crystal	system	functional	remark	result
Pca2_1 Hf₀.₅Zr₀.₅O₂ (111) slab in vacuum (3 cation layers)	c as the polar axis, Hf and Zr alternating plane by plane, 45 Å² slab cell with 1 × (F replacing O on its negative face plus F⁻ added on its positive face)	r²SCAN+rVV10	not checked against measurements	⟨M–O⟩ bond length of 4-coordinated O at the negative polar (P⁻) termination 2.18 angstrom; average net Bader charge of O with 4 cation neighbors at the P− surface -1.33 e
free-standing (01-11) film of 6 cation layers cut from hexagonal (P-3m1) La2O3	indexed on a 3.9 × 3.9 × 6.1 Å cell, 2×1 cell, with 3 × (O replaced by NH) on each face per 55 Å² cell	r²SCAN+rVV10	not checked against measurements	⟨M–O⟩ bond length of 4-coordinated surface O atoms 2.35 angstrom; mean Bader charge of 4-coordinate oxygen at the surface -1.35 e
Pca2_1 ZrO₂ (001) slab in vacuum (6 cation layers)	polarized along c, with Cl⁻ and H⁺ adsorbed on the positive and negative surfaces respectively, each at a coverage of 1 per 27 Å²	r²SCAN+rVV10	not checked against measurements	mean d(M–O_4c) at the P⁺ surface 2.20 angstrom; mean QTAIM charge of O with 4 nearest-neighbour cations at the polarisation's positive face -1.36 e
C2/m β-Ga₂O₃ as a free-standing (001) film of 6 cation layers	indexed on a 12.2 × 3.0 × 5.8 Å cell, 2×1 cell, with 1 × (3 O replaced by 2 N) on each face per 37 Å² cell	r²SCAN+rVV10	not checked against measurements	⟨M–O⟩ bond length of 4-coordinated surface O atoms 2.05 angstrom; mean Bader charge of 4-coordinate oxygen at the surface -1.30 e
freestanding (101̄0)-oriented film of wurtzite ZnO (P63mc, 6 cation layers thick)	double-sided adsorption, 2 NH₃ per side per (2×1) cell of 34 Å²	r²SCAN+rVV10	not checked against measurements	⟨M–O⟩ bond length of 4-coordinated surface O atoms 1.98 angstrom; mean Bader charge of 4-coordinate oxygen at the surface -1.27 e; mean metal–ligand bond length of surface OH species attached to 3 metal centres 2.05 angstrom; ⟨q_Bader⟩ of μ_3-OH at the surface -0.66 e
substrate-free ultrathin HfO₂ film (polar orthorhombic Pmn21 parent phase, (110) orientation, 5 cation layers)	orientation given for a 3.4 × 5.1 × 3.8 Å bulk cell, each surface carrying 1 adsorbed HF per 47 Å²	r²SCAN+rVV10	not checked against measurements	⟨M–O⟩ bond length of 4-coordinated surface O atoms 2.19 angstrom; mean Bader charge of 4-coordinate oxygen at the surface -1.35 e; mean metal–ligand bond length of surface OH species attached to 2 metal centres 2.18 angstrom; ⟨q_Bader⟩ of μ_2-OH at the surface -0.67 e
freestanding (112̄0)-oriented α-Al₂O₃ (corundum structure, R3̄c) film 6 cation layers thick	indexing cell 4.8 Å × 4.8 Å × 13.0 Å, O-to-NH substitution density of 2 per 36 Å² per side	r²SCAN+rVV10	not checked against measurements	⟨M–O⟩ bond length of 4-coordinated surface O atoms 1.95 angstrom; mean Bader charge of 4-coordinate oxygen at the surface -1.69 e
(110)-cut slab of B1-MgO (Fm-3m) with 10 cationic layers and vacuum on both sides	+2% in-plane biaxial strain, unpassivated	r²SCAN+rVV10	not checked against measurements	⟨M–O⟩ bond length of 4-coordinated surface O atoms 2.08 angstrom; mean Bader charge of 4-coordinate oxygen at the surface -1.64 e